In2O3:Nb (Ia-3, [Nb] = 4.8×10²⁰ cm⁻³, 1.56% of In sites) (neutral dopant in a periodic supercell, site coordinated by 6 O, undoped r2SCAN lattice parameters, site symmetry 2, without SOC) was studied in r²SCAN (remark: not checked against measurements), where its band centre of the second-lowest Nb d impurity band in the conduction band above the VBM equals 4.23 eV, its bottom of the second-lowest Nb d level in the conduction band above the valence band edge equals 3.92 eV, its second-lowest Nb d CB-level top, E − E_VBM equals 4.40 eV, its filling of the second-lowest Nb d level in the conduction band equals 0.0 % and its fraction of the second-lowest Nb d conduction-band state localized on Nb equals 46 %.